Simulation summary

Compound & System & Functional & Remark & Result \\
\hline
solid Rh(nbd)(C5H5) & disordered molecular solid treated as ordered, C2/c symmetry, primitive cell of 8 formula units, packing assumed from the corresponding cobalt compound & rev-vdW-DF2 & this method missed its lab check on differences between like compounds; this functional's sublimation energies depend on the pseudopotentials & static-lattice sublimation energy 93.0 kJ mol⁻¹; ΔH_subl at 298 K (est., static energy less 2RT) 88.0 kJ mol⁻¹; energy cost of breaking up the lattice into free molecules without geometry relaxation 93.6 kJ mol⁻¹; conformational energy change from the in-crystal to the relaxed gas-phase geometry -0.6 kJ mol⁻¹ \\
solid C8H12O8Si (SMILES CC(=O)O[Si](OC(C)=O)(OC(C)=O)OC(C)=O) & 2 formula units per primitive cell of the P-421c molecular crystal & r²SCAN-D4//rev-vdW-DF2 & the same calculation in rev-vdW-DF2 missed its lab check on differences between like compounds & static-lattice sublimation energy 123.8 kJ mol⁻¹; latent heat of sublimation at 298 K 118.6 kJ mol⁻¹; D4 London dispersion contribution to the sublimation energy (no vibrations) 58.7 kJ mol⁻¹ \\